Simulation summary

- Ac2BiI2 in R-3m: r2SCAN+rVV10 atomic volume 43.5 Å^3/atom